First-principles data

One He atom in Si27C18O45H54 model of organosilicate glass (SiCOH) with a methyl-to-silicon ratio of 2:3 (at one cell's bottleneck, centred 2.15 Å from the nearest atom of the undisturbed glass, closest contact He to H 2.47 Å, at the transition state) was studied in r2SCAN+rVV10 (remark: the glass is a bond-switching model; the gas only turns or shifts at the saddle; a lower path may be missing), where its Bader charge of He equals -0.01 e, its largest displacement of an atom of the glass equals 1.33 Å and its strain energy of the glass equals 0.07 eV.
Within r2SCAN+rVV10, one He atom in glassy Al3O3N (at one cell's bottleneck, in a ring of 5 Al, 1 N and 4 O atoms, centred 1.67 Å from the nearest atom of the undisturbed glass, closest contact He to O 1.93 Å, at the transition state) (remark: a learned potential made the glass) is found to have a Bader charge of He of -0.06 e, a largest displacement of an atom of the glass of 0.33 Å and a strain energy of the glass of 0.47 eV.
Within DFT (r2SCAN), cleavage fracture along a (111) sheet of He_i defects in Si in #227 (1.95 He per nm² or 1 per 4 primitive cells of the plane, neutral cell, cut between atomic planes 2.36 Å apart, with He in the crystal before cleaving) is found to have a Bader charge of He of -0.09 e, a shortest He-Si distance of 2.396 Å and an expansion normal to the sheet of 0.04 Å.
Within r2SCAN+rVV10, one He atom in glassy Nb2O5 (at one cell's lowest site, centred 3.05 Å from the nearest atom of the undisturbed glass, closest contact He to O 3.06 Å, at rest) (remark: a learned potential made the glass) is found to have a Bader charge of He of -0.01 e, a largest displacement of an atom of the glass of 0.01 Å and a strain energy of the glass of 0.00 eV.
One He atom in glassy Si3N4 (at one cell's lowest site, centred 2.45 Å from the nearest atom of the undisturbed glass, closest contact He to N 2.49 Å, at rest) was studied in r2SCAN+rVV10 (remark: a learned potential made the glass), where its Bader charge of He equals -0.03 e, its largest displacement of an atom of the glass equals 0.04 Å and its strain energy of the glass equals 0.01 eV.
Within r2SCAN+rVV10, one He atom in a-C:H with a hydrogen content of 36 at.% (simulation cell C96H54) (at one cell's bottleneck, in a ring of 23 C atoms, centred 1.66 Å from the nearest atom of the undisturbed glass, closest contact He to H 1.74 Å, at the transition state) (remark: the glass is a bond-switching model) is found to have a Bader charge of He of -0.03 e, a largest displacement of an atom of the glass of 0.12 Å and a strain energy of the glass of 0.06 eV.
One He atom in glassy ZrSiO4 (at one cell's lowest site, centred 2.86 Å from the nearest atom of the undisturbed glass, closest contact He to O 2.87 Å, at rest) was studied in r2SCAN+rVV10 (remark: a learned potential made the glass), where its Bader charge of He equals -0.01 e, its largest displacement of an atom of the glass equals 0.01 Å and its strain energy of the glass equals 0.00 eV.
Within r2SCAN+rVV10, one He atom in trigonally bonded (sp²) a-BN (at one cell's lowest site, centred 3.08 Å from the nearest atom of the undisturbed glass, closest contact He to B 3.08 Å, at rest) (remark: the glass is a bond-switching model) is found to have a Bader charge of He of -0.01 e, a largest displacement of an atom of the glass of 0.00 Å and a strain energy of the glass of 0.00 eV.
Within r2SCAN (VASP), He interstitial at the (111) intrinsic stacking fault in InP (indium phosphide) in #216 (charge 0) is found to have a Bader charge of He (on the lowest site in the fault) of -0.1 e, a shortest He-In distance (on the lowest site in the fault) of 2.751 Å, a Bader charge of He (far from the fault) of -0.1 e, a shortest He-In distance (far from the fault) of 2.627 Å and a relaxation volume (far from the fault) of 3.1 Å³.
One He atom in CH2-bridged OSG (SiCOH) with CH2 at 25% of the bridging sites (modeled as Si32C16O48H32) (at one cell's bottleneck, in a ring of 8 Si, 2 C and 6 O atoms, centred 2.17 Å from the nearest atom of the undisturbed glass, closest contact He to H 2.20 Å, at the transition state) was studied in r2SCAN+rVV10 (remark: the glass is a bond-switching model), where its Bader charge of He equals -0.02 e, its largest displacement of an atom of the glass equals 0.22 Å and its strain energy of the glass equals 0.04 eV.
Within r2SCAN+rVV10, one He atom in amorphous Si2N2O (at one cell's bottleneck, in a ring of 6 Si, 5 N and 1 O atoms, centred 1.97 Å from the nearest atom of the undisturbed glass, closest contact He to O 2.09 Å, at the transition state) (remark: a learned potential made the glass) is found to have a Bader charge of He of -0.04 e, a largest displacement of an atom of the glass of 0.13 Å and a strain energy of the glass of 0.09 eV.
He interstitial at the (0001) I1 stacking fault in AlN (aluminum nitride) in #186 (charge 0) was studied in DFT (r2SCAN), where its Bader charge of He (on the lowest site in the fault) equals -0.12 e, its distance from He to its nearest atom (on the lowest site in the fault) equals 1.912 Å, its Bader charge of He (far from the fault) equals -0.11 e, its distance from He to its nearest atom (far from the fault) equals 1.993 Å and its relaxation volume (far from the fault) equals 3.1 Å³.
He trapped at a vacancy of Al in Al3Sc in Pm-3m (He next to 8 Al and 4 Sc) was studied in DFT (r2SCAN), where its Bader charge of He equals -0.12 e and its Bader volume of He equals 6.6 Å³.
One He atom in amorphous SiO2 with one OH group to six Si (modelled as Si36O75H6) (at one cell's lowest site, centred 2.94 Å from the nearest atom of the undisturbed glass, closest contact He to O 2.96 Å, at rest) was studied in r2SCAN+rVV10 (remark: the glass is a bond-switching model), where its Bader charge of He equals -0.01 e, its largest displacement of an atom of the glass equals 0.03 Å and its strain energy of the glass equals 0.00 eV.
One He atom in glassy TiO2 (at one cell's lowest site, centred 2.41 Å from the nearest atom of the undisturbed glass, closest contact He to O 2.46 Å, at rest) was studied in r2SCAN+rVV10 (remark: a learned potential made the glass), where its Bader charge of He equals -0.02 e, its largest displacement of an atom of the glass equals 0.06 Å and its strain energy of the glass equals 0.01 eV.
He_i at the (111) ESF in SiC in #216 (charge 0) was studied in DFT (r2SCAN), where its Bader charge of He (on the lowest site in or beside the fault) equals -0.10 e, its distance from He to its nearest atom (on the lowest site in or beside the fault) equals 2.012 Å, its Bader charge of He (far from the fault) equals -0.12 e, its distance from He to its nearest atom (far from the fault) equals 1.945 Å and its relaxation volume (far from the fault) equals 3.9 Å³.
Within DFT (r2SCAN), He bound to the Ru vacancy in RuAl intermetallic in #221 (He next to 8 Al and 6 Ru) is found to have a Bader charge of He of -0.12 e and a Bader volume of He of 5.7 Å³.
Within r2SCAN (VASP), He_i at the (111) ESF in Ge in #227 (charge 0) is found to have a Bader charge of He (on the lowest site in or beside the fault) of -0.1 e, a shortest He-Ge distance (on the lowest site in or beside the fault) of 2.664 Å, a Bader charge of He (far from the fault) of -0.1 e, a shortest He-Ge distance (far from the fault) of 2.505 Å and a relaxation volume (far from the fault) of 4.3 Å³.
Interstitial He in NiSi in Pnma (most stable site, He next to 4 Si and 6 Ni) was studied in DFT (r2SCAN), where its Bader charge of He equals -0.16 e and its Bader volume of He equals 3.6 Å³.
Within DFT (r2SCAN), He_i at the I2 fault lying in the (0001) plane in Os in #194 is found to have a Bader charge of He (on the lowest site in the fault) of -0.13 e, a distance from He to its nearest atom (on the lowest site in the fault) of 1.698 Å, a Bader charge of He (far from the fault) of -0.12 e, a distance from He to its nearest atom (far from the fault) of 1.778 Å and a relaxation volume (far from the fault) of 6.0 Å³.
One He atom in hydrogenated amorphous silicon carbonitride (a-SiCN:H, 21 at.% H, Si46N32C26H28 cell) (at one cell's lowest site, centred 2.37 Å from the nearest atom of the undisturbed glass, closest contact He to H 2.39 Å, at rest) was studied in r2SCAN+rVV10 (remark: the glass is a bond-switching model), where its Bader charge of He equals -0.02 e, its largest displacement of an atom of the glass equals 0.02 Å and its strain energy of the glass equals 0.00 eV.
Within r2SCAN (VASP), interstitial He at the intrinsic stacking fault on (111) in InAs in F-43m (charge 0) is found to have a Bader charge of He (on the lowest site in the fault) of -0.1 e, a shortest He-In distance (on the lowest site in the fault) of 2.832 Å, a Bader charge of He (far from the fault) of -0.1 e, a shortest He-In distance (far from the fault) of 2.708 Å and a relaxation volume (far from the fault) of 3.2 Å³.
Within r2SCAN+rVV10, one He atom in compacted SiO2 glass (at one cell's lowest site, centred 2.86 Å from the nearest atom of the undisturbed glass, closest contact He to O 2.87 Å, at rest) (remark: the glass is a bond-switching model) is found to have a Bader charge of He of -0.01 e, a largest displacement of an atom of the glass of 0.01 Å and a strain energy of the glass of 0.00 eV.
Within r2SCAN+rVV10, one He atom in low-k organosilicate glass (SiCOH) with a 1:3 CH3:Si ratio (Si30C10O55H30 supercell) (at one cell's bottleneck, centred 2.08 Å from the nearest atom of the undisturbed glass, closest contact He to H 2.19 Å, at the transition state) (remark: the glass is a bond-switching model) is found to have a Bader charge of He of -0.01 e, a largest displacement of an atom of the glass of 0.20 Å and a strain energy of the glass of 0.01 eV.